{"compound": "gaseous GeMe2(OMe)2⁺", "system": "doublet, cation of: dimethoxydimethylgermane", "method": "ωB97X-D3(BJ)", "minimum Hirshfeld spin population on a single methoxide ligand": 0.00, "max. Hirshfeld spin population of one OCH3 group": 0.95}
{"compound": "pyrrole adsorbed on diamond(100)-(2×1), with one H on each dimer atom", "system": "coverage 0.99 per nm², intact", "method": "r2SCAN+rVV10", "E_def,surf [eV]": 0.00, "adsorbate preparation energy [eV]": 0.00, "interaction energy of the deformed adsorbate and surface [eV]": -0.38, "nonlocal dispersion contribution to the adsorption energy [eV]": -0.27}
{"compound": "Sb in place of one Ir atom 2.2 Å below the Ir(111) surface", "method": "RPBE on rescaled rev-vdW-DF2 geometries", "remark": "the same calculation in rev-vdW-DF2 missed its lab check on pure metals", "formation energy of substitutional Sb at the Ir site relative to SbH3(g) − 3/2 H2(g) and Ir(s) [eV]": 0.07, "E_seg (vs. equivalent site 4.4 Å deep, negative when this site is preferred) [eV]": -0.25}
{"compound": "reaction TaO2I⁺(g) → TaOI⁺(g) + O(g)", "method": "ωB97M-V//ωB97X-D3(BJ)", "remark": "not checked against measurements", "dissociation energy D_0 [eV]": 4.87}
{"compound": "cluster of 4 Ir atoms on pristine, unpassivated wurtzite ZnO(10-10)", "system": "lowest heaped or upright form", "method": "r2SCAN+rVV10", "minimum intra-cluster Ir-Ir bond length [Å]": 2.36, "d_min(O_surf) [Å]": 2.09, "Bader charge transfer from the cluster to the support (positive when the cluster loses electrons) [e]": 0.13, "net Hirshfeld spin moment of the cluster [μB]": 1.9, "cluster–substrate binding energy excluding the relaxation of the detached cluster (positive = bound) [eV]": 6.76}
{"compound": "the gas-phase reaction AlH2(OMe) → AlH(OMe) + H", "method": "ωB97M(2)//PBE0-D3(BJ)", "remark": "not checked against measurements", "enthalpy of bond dissociation at 298 K [kJ/mol]": 355.5}
{"compound": "In-Ga-O in the amorphous phase (In:Ga at. ratio 1:1)", "system": "O atom (neighbours Ga at 1.82 Å (which has 4 O), In at 2.13 Å (5 O), In at 2.34 Å (6 O); 3.25 Å from the defect) at an O vacancy holding two H (charge 0; as two H on metals; the missing O was bonded to 2 In and 1 Ga; nearest metals Ga at 1.9 Å, In at 2.1 Å, In at 2.2 Å, Ga at 3.6 Å and In at 3.7 Å)", "method": "r2SCAN", "remark": "such values missed their lab check; a learned potential made the glass; the sign means little, as η is near 1", "¹⁷O quadrupole coupling constant (C_Q) [MHz]": -3.89, "EFG asymmetry parameter η": 0.90}
{"compound": "Al7BN8", "space_group": "Cm", "system": "Al-site vanadium, an ordered alloy, on the 4b site with 4 N neighbours at a mean 1.90 Å", "method": "r2SCAN with HSE06 band edges", "remark": "less sure for a partly filled d or f shell; the host's gap may be too narrow; this method missed its lab check", "transition level ε(+2/+1) measured from the VBM [eV]": 2.28, "transition level ε(+2/+1) measured down from the CBM [eV]": 2.80, "transition level ε(+1/0) measured from the VBM [eV]": 2.59, "transition level ε(+1/0) measured down from the CBM [eV]": 2.49, "transition level ε(0/-1) measured from the VBM [eV]": 4.21, "transition level ε(0/-1) measured down from the CBM [eV]": 0.88}
{"compound": "amorphous WO3 with 4.1 OH/nm² (model of the native oxide on W)", "system": "reaction O-H* + Ru(tmm)(CO)3 → O-Ru(CO)3(tmm·H)* (Ru(tmm)(CO)3 = tricarbonyl(trimethylenemethane)ruthenium) at a full inhibitor layer of acetic acid (bound by AcOH + OH* → C2H3O2* + H2O; 3.4 per nm²), 1.46 nm² cell", "method": "r2SCAN+rVV10", "remark": "not checked against measurements; an unconfirmed saddle; one patch of a glass that a learned potential made", "transition-state energy relative to the separated reactants [eV]": 0.74, "energy barrier with respect to the adsorbed state [eV]": 1.52, "change in transition-state energy due to the inhibitor (inhibited − uninhibited, most favorable site on each) [eV]": 0.52}
{"compound": "initially bare Cu(100), after adsorbing 7.9 I per nm²", "system": "reaction 1/2 I2(g) → I(surface), 1.01 nm² cell", "method": "RPBE//r2SCAN+rVV10", "remark": "r2SCAN+rVV10 missed its lab check; a rebuilt layer, which a real surface needn't reach", "mean reaction energy between zero coverage and this coverage [eV]": -0.85, "average ΔE of reaction over the coverage range from 3.9 per nm² to the present coverage [eV]": -0.28}
{"compound": "amorphous SiO2 (low density)", "system": "reaction Si-O + H2O → Si-OH + H-O of one molecule with one Si-O bond, at one 1.63 Å bond picked as typical, with the attacked Si bonded to 4 O, and the leaving O to 2 Si at an angle of 127° to the bond", "method": "PBE0-D3(BJ) on r2SCAN+rVV10 geometries", "remark": "the same calculation in r2SCAN+rVV10 missed its lab check on reaction energies; the glass is a bond-switching model; other bonds change too", "E(product) − E(empty glass) − E(free molecule) [eV]": 0.38}
{"compound": "bare cubic TaN(100), distorted", "system": "C atom (in C2H3O; bonded to 3 H and C) of reacted acetic acid (split into C2H3O (on Ta) and OH (on Ta)), coverage 0.65 per nm²", "method": "RPBE ΔSCF on r2SCAN+rVV10 geometries", "remark": "not checked against measurements; the thin slab distorts; the surface is metastable, as it has a lower form; the slab is probably too thin, so it may be 0.4 eV off; other products may be lower", "C 1s core-level shift relative to C bonded to 3 H and one C in gas-phase AcOH after adding the work function of the adsorbate-free surface [eV]": -3.31}
{"compound": "Si0.5Ge0.5(100)-(2×1), with one H on each dimer atom", "system": "band of the bend of GeH bonded to three Si (mixed with the bend of GeH bonded to Ge and two Si; 2 modes per cell) at the reacting site before the step Si-H* + MoO2Cl2 → Si-MoO2Cl* + HCl, 1.2 nm² cell", "method": "PBEsol", "remark": "not checked against measurements; one random arrangement of the alloy", "out-of-plane IR intensity per cell [km/mol]": 0.2}
{"compound": "In-Zn-O in the amorphous phase (In:Zn at. ratio 1:3)", "system": "In atom (bonded to 6 O at 2.09 to 2.40 Å), defect-free, quenched sample 1", "method": "r2SCAN", "remark": "such values missed their lab check, which had only other elements; a learned potential made the glass", "¹¹⁵In quadrupolar coupling constant C_Q [MHz]": 285, "EFG asymmetry parameter η": 0.32}
{"compound": "gas-phase reaction ZnBr2 + HF → ZnFBr + HBr", "method": "transition-state theory on ωB97M(2)//PBE0-D3(BJ)", "remark": "not checked against measurements; the saddle lies below the separated products; the barrier from the reactants' complex may be much higher", "log10 of the pseudo-first-order rate constant in s⁻¹ at 100 Pa of co-reactant and 200 °C": -1.6, "log10 of the pseudo-first-order rate constant in s⁻¹ at 100 Pa of co-reactant and 300 °C": -0.6, "log10 of the pseudo-first-order rate constant in s⁻¹ at 100 Pa of co-reactant and 400 °C": 0.1}
{"compound": "(0001) surface of β-Si3N4 terminated by NH2 (6.0 nm⁻²) and NH (6.0 nm⁻²)", "system": "etch step (*N)2(*NH)SiH + H2O(g) → (*N)2SiH(OH)···*NH2 (H2O adding across the Si-N back bond (to *NH)), 1.50 nm² cell", "method": "r2SCAN+rVV10", "dipole change Δμ per cell along the outward surface normal (adsorbed-product state minus starting surface) [e Å]": -0.02}
{"compound": "gas-phase reaction SeEt2 + HF → SeEtF + C2H6", "method": "ωB97M-V//PBE0-D3(BJ)", "remark": "not checked against measurements; the barrier from the reactants' complex may be much higher", "ΔH^‡ at 298 K for one step, referenced to isolated reactants [kJ/mol]": 295.1, "Gibbs free energy of activation at 298 K and 1 bar (one step, relative to separated reactants) [kJ/mol]": 333, "Gibbs free energy of activation at 500 K and 1 bar (one step, relative to separated reactants) [kJ/mol]": 360, "Gibbs free energy of activation at 700 K and 1 bar (one step, relative to separated reactants) [kJ/mol]": 387}
{"compound": "gas-phase dissociative ionization e⁻ + AlMe(AsH3) → Al(AsH3)⁺ + CH3 + 2 e⁻", "method": "r2SCAN-D4//ωB97X-D3(BJ)", "remark": "not checked against measurements", "thermochemical reaction threshold ΔE(0 K) [eV]": 8.23}
{"compound": "an isolated pair of neutral Rh and Cs atoms", "system": "lowest electronic state found, spin-unrestricted", "method": "scalar-relativistic PBE0", "remark": "unlike r2SCAN's", "number of excess majority-spin electrons at a distance of 0.7 Å": 2}
{"compound": "aqueous reaction H6F2O4Si4 (SMILES F[Si]1(F)O[SiH2]O[SiH2]O[SiH2]O1) + H2O → SiF2(OH)(OSiH2OSiH2OSiH2OH)", "system": "undissociated molecules at 1 mol/L in pure water, no explicit solvent", "method": "DLPNO-CCSD(T)/CBS//B3LYP-D4 plus ωB97M-V/SMD solvation", "remark": "checked against only a few measurements", "ΔG of reaction (25 °C) [kJ/mol]": 31.7}
{"compound": "InGaZnO4 in the amorphous state", "system": "O atom (bonded to 2 In and 2 Zn at 2.03 to 2.22 Å), defect-free, quenched sample 5", "method": "r2SCAN with semicore states", "remark": "such values missed their lab check; a learned potential made the glass", "¹⁷O quadrupole coupling constant (C_Q) [MHz]": 2.06}
{"compound": "gas-phase reaction of MoF6 with CH3CH(CH3)OH to form Mo(CH3CH(CH3)O)F5 by proton transfer and HF elimination", "method": "transition-state theory with Eckart tunneling on PW6B95-D3(BJ)//ωB97X-D3(BJ)", "remark": "the same calculation in ωB97M-V missed its lab check on rates", "common logarithm of the high-pressure limiting rate coefficient in cm³ molecule⁻¹ s⁻¹ at 100 °C": -20.7, "common logarithm of the high-pressure limiting rate coefficient in cm³ molecule⁻¹ s⁻¹ at 200 °C": -19.6, "common logarithm of the high-pressure limiting rate coefficient in cm³ molecule⁻¹ s⁻¹ at 300 °C": -18.8, "common logarithm of the high-pressure limiting rate coefficient in cm³ molecule⁻¹ s⁻¹ at 400 °C": -18.3}
{"compound": "Al3Zr", "space_group": "I4/mmm", "system": "Al on Zr's site paired with one Zr vacancy, D023 structure", "method": "PBEsol", "remark": "the same calculation in r2SCAN missed its lab check on diffusion in compounds", "effective formation energy at 300 °C and exact stoichiometry [eV]": 3.38}
{"compound": "In-Zn-O in the amorphous phase (In:Zn at. ratio 1:1)", "system": "O atom (bonded to 2 In and 1 Zn; 3.65 Å from the defect) at interstitial H (charge -1; as a hydroxyl; nearest metals In at 2.6 Å, Zn at 2.6 Å, In at 2.6 Å, Zn at 2.7 Å and In at 2.9 Å)", "method": "LAK on r2SCAN geometries", "remark": "such values missed their lab check; a learned potential made the glass; it may ionize in a larger cell; metals trap two of the electrons, and in HSE06 such forms are almost never as stable as charge +1; the sign means little, as η is near 1", "¹⁷O quadrupole coupling constant (C_Q) [MHz]": -5.62}
{"compound": "one Cu atom on suspended single-layer 1T-TiS2 with a closest-spaced pair of V_S, one per face", "method": "HSE06+rVV10 on r2SCAN+rVV10 geometries", "remark": "the same calculation in r2SCAN+rVV10 missed its lab check; includes a lasting relaxation of the sheet; the empty opening is metastable", "binding energy at the most stable site, relative to the free atom (positive = bound) [eV]": 3.17, "energy at the penetration transition state, referenced to the free atom [eV]": -2.32, "energy change from an adatom on the pristine sheet to the most stable site [eV]": -0.33, "E_TS for penetration vs. adatom on the pristine sheet [eV]": 0.52}
{"compound": "Al(CH3)2* + CuI* → Al(CH3)2I* + Cu* on θ-CuAl2(001) (Al termination)", "method": "RPBE//rev-vdW-DF2", "activation barrier from reactants adsorbed at infinite separation [eV]": 0.75}
{"compound": "a-InGaZnO (In:Ga:Zn = 5:1:6)", "system": "O atom (neighbours Ga at 1.92 Å (which has 5 O), In at 2.25 Å (5 O), In at 2.27 Å (5 O), In at 2.43 Å (6 O), In at 2.51 Å (6 O); 2.55 Å from the defect) at interstitial H (charge -1; as H on metal; nearest metals In at 2.1 Å, In at 2.2 Å, In at 2.2 Å, In at 2.9 Å and Zn at 2.9 Å)", "method": "LAK ΔSCF on r2SCAN geometries", "remark": "not checked against measurements; a learned potential made the glass; usually not the lowest form at this charge; without the cell's charged background, about 0.2 eV higher per unit of positive charge", "O 1s core-level shift (CLS) from the mean O binding energy in the pristine film [eV]": -0.23}
{"compound": "titanium monosulfide", "space_group": "P-6m2", "system": "r2SCAN structure", "method": "r2SCAN + Boltzmann transport with a constant mean free path", "remark": "this method missed its lab check; a component's sign depends on the scattering that is assumed", "ordinary Hall effect (OHE) coefficient in a weak a-axis magnetic field at 295 K (negative for electrons) [×10⁻¹⁰ m³/C]": 43.5, "weak-field ordinary Hall constant at 295 K for a c-axis field (positive if hole-like) [×10⁻¹⁰ m³/C]": -1.06, "direction-averaged initial slope dρ_H/dB of the ordinary Hall resistivity at 295 K (negative if electron-like) [×10⁻¹⁰ m³/C]": 28.6}
{"compound": "interstitial O in a stack with an a-HfO2 dielectric, TiN(111) top and bottom electrodes and 5.2 extra O per nm²", "system": "1.3 Å from the electrode's outer plane at interface 1, 8.6×10¹³ per cm²", "method": "r2SCAN", "remark": "one site in one model; the defect moves or rebonds away from this site", "defect-to-electrode electron transfer (Bader charge analysis)": -0.71, "d(O–Hf), shortest bond of the O atom [Å]": 2.08, "Bader partial charge of O [e]": -1.38}
{"compound": "solid Sr(C9H23N3)(C2H12B2N)2 (C9H23N3 has SMILES CN(C)CCN(C)CCN(C)C, C2H12B2N has SMILES [BH3-][N+]([BH3-])(C)C)", "system": "molecular crystal, space group P21/c, 4 formula units per primitive cell, hypothetical packing copied from the Ba analogue", "method": "r2SCAN-D4//rev-vdW-DF2", "remark": "the same calculation in rev-vdW-DF2 missed its lab check on differences between like compounds", "sublimation energy at 0 K without ZPE [kJ/mol]": 130.7, "heat of sublimation at 298 K (approximated as static energy − 2RT) [kJ/mol]": 125.7, "D4 dispersion contribution to the static sublimation energy [kJ/mol]": 77.2}
{"compound": "decomposition of surface-bound CH2CCHCCH2 to surface-bound CH2CCHCCH and hydrogen adatom on Mo(111)", "method": "optB88-vdW//rev-vdW-DF2", "remark": "the same calculation in rev-vdW-DF2 missed its lab check", "energy barrier for the surface reaction from the adsorbed initial state [eV]": 0.46}
{"compound": "diamond cubic silicon", "system": "Al(Si)-C(i) complex, charge 0, C2v symmetry, local vibrational mode: the highest of 3", "method": "PBEsol at r2SCAN's lattice", "harmonic mode frequency ω (64-site supercell, Brillouin zone sampled at one point) [cm⁻¹]": 973}